formula; symmetry; system; functional; remark; result
corundum (Al2O3); -; magnesium–carbon defect pair (MgAl–CO), charge -1, spin 1, about C1 symmetry, nucleus: Mg with 5 O at 1.93 to 2.17 Å and 1 C at 2.20 Å, part of the defect, 2.2 Å from the atom with the most spin; r²SCAN on HSE06 geometries; the isotropic part lacks core polarization; "A_iso(²⁵Mg) -5.88 MHz; anisotropic ²⁵Mg hyperfine coupling constant b (A∥ = a + 2b) -1.32 MHz"
β-Si3N4(0001) (6.0 NH2/nm², 6.0 NH/nm²); -; "C atom (in a molecule with no bond to the surface; bonded to H, 2 C and Zr; one of 5 alike) of intact adsorbed ZrCp(NMe2)3, adsorption density 0.67 nm⁻²"; r²SCAN ΔSCF on r²SCAN+rVV10 geometries; not checked against measurements; "C 1s BE shift referenced to C bonded to H, 2 C and Zr in gas-phase ZrCp(NMe2)3 -0.57 eV; initial-state part of the C 1s shift (relative to C bonded to H, 2 C and Zr in gaseous ZrCp(NMe2)3) 0.05 eV; final-state (screening) part of the C 1s shift (relative to C bonded to H, 2 C and Zr in gaseous ZrCp(NMe2)3) -0.62 eV"
HfN; #225; random substitution of hafnium by ruthenium, 24% of Hf sites, equivalent to 12.0 per 100 total lattice sites; r²SCAN on PBEsol geometries; not fully relaxed; "approximate Hf share of the projected DOS at the Fermi level 48 %; approximate N share of the projected DOS at the Fermi level 14 %; approximate Ru share of the projected DOS at the Fermi level 38 %"
amorphous In-Ga-Zn-O (In:Ga:Zn = 2:3:1); -; "Ga atom (bonded to 5 O; 3.39 Å from the defect) at an O vacancy with one H 3.9 Å away (charge -1; as H on metal; the missing O was bonded to 1 In, 2 Ga and 1 Zn; the metals nearest to the vacant site are Zn at 1.5 Å, Ga at 1.8 Å, Ga at 2.1 Å, Zn at 2.6 Å and In at 3.6 Å)"; HSE06 on r²SCAN geometries; "such values missed their lab check; a learned potential made the glass; metals trap two of the electrons, and in HSE06 such forms are almost never as stable as charge +1"; quadrupole interaction constant C_Q of the ⁷¹Ga nucleus -29.9 MHz
a (111) superlattice of perovskite SrZrO3 and BaZrO3; -; 2 and 2 cation planes in turn, stress-free, space group P-1, pseudocubic axes a ≤ b ≤ c; PBEsol; "not checked against measurements; its symmetry isn't settled"; "lattice constant a 4.119 Å; length of lattice vector b 4.144 Å; cell parameter along the c axis 4.145 Å; V per formula unit 70.76 Å^3; ⟨B–X–B⟩ angle (B = octahedral cation, X = bridging anion) 162.6 °; maximum deviation of the cell angles from 90° 0.2 °"
amorphous In-Ga-Zn-O (In:Ga:Zn = 4:1:1); -; "O atom (bonded to 2 In and 2 Zn; 3.41 Å from the defect) at an O vacancy with one H 4.2 Å away (charge -1; as H on metal; the missing O was bonded to 1 In and 2 Ga; the metals nearest to the vacant site are Zn at 1.7 Å, In at 1.8 Å, In at 2.3 Å, In at 2.4 Å and Ga at 3.5 Å)"; HSE06 on r²SCAN geometries; "such values missed their lab check; a learned potential made the glass; metals trap two of the electrons, and in HSE06 such forms are almost never as stable as charge +1"; ¹⁷O C_Q 2.78 MHz
cubic SrTiO3; Pm-3m; interstitial Pt, in the growth that favours it most, with chemical potentials relative to the elements of 0 eV for Pt; r²SCAN with HSE06 band edges + a polaron self-interaction correction; "a lower state may be missing; not checked against measurements"; defect formation energy at the valence band maximum (q = +1) 3.20 eV
ligand-exchange pathway from RuCl4 + Si2H6 to RuHCl3 + SiH3SiH2Cl in the gas phase; -; -; CCSD(T)//ωB97X-D3(BJ) (ωB97X-V for some structures); "not checked against measurements; a ground state's spin is unsure; a lower saddle may exist; its basis overbinds saddles with such heavy atoms, so the barrier is probably too low"; activation enthalpy ΔH‡ at 298 K for the singlet pathway from isolated reactants 48.9 kJ mol⁻¹
substitutional Sn on the Si site near the Si(001) surface covered with Si4O5N2; -; at a depth of 1.2 Å in amorphous Si4O5N2 from interface 2, with 1 N and 3 O nearest neighbors; TASK; "one site in one model; shallow levels aren't counted; includes a wider rearrangement of the stack"; single stable charge state over the full range of E_F in the Si gap 0.00 e
m-ZrO2; -; substitutional gallium on the zirconium site (GaZr), spin state with total moment 1 μB for defect charge 0 and 0 μB for defect charge -1; HSE06; "the same atoms are lower as another defect; from an extrapolated curve; such barriers missed their lab check, and real ones can be far lower"; Marcus barrier for electron capture in charge state 0 2.03 eV
amorphous In-Ga-Zn-O (In:Ga:Zn = 3:2:1); -; "Zn atom (bonded to 4 O; to 5 O without the defect; 2.44 Å from the defect) at an O vacancy (charge +2; the missing O was bonded to 1 In, 2 Ga and 1 Zn; nearest metals In at 2.3 Å, Zn at 2.4 Å, Ga at 2.6 Å, Ga at 2.7 Å and Ga at 3.1 Å)"; LAK on r²SCAN geometries; "such values missed their lab check; a learned potential made the glass"; ⁶⁷Zn quadrupolar coupling constant C_Q -23.0 MHz
MgO; -; sodium–nitrogen defect pair (NaMg–NO), charge 0, spin 1, about C2v symmetry, nucleus: N with 5 Mg at 2.19 to 2.22 Å and 1 Na at 2.24 Å, part of the defect and with the most spin; r²SCAN on HSE06 geometries; -; "¹⁴N NQCC -6.88 MHz; N↑ − N↓ in the atom's Voronoi cell 1.501 electrons"